Calculated properties

LDA run on Hf-Ti-Ru-Al compound Hf2TiRu4Al (space group Pmmm) (remark: doubtful: it includes the strain energy of another functional's geometry) finished: mixing energy relative to Hf3Ru4Al and Ti3Ru4Al in the Pmmm structure = 16.17 meV per atom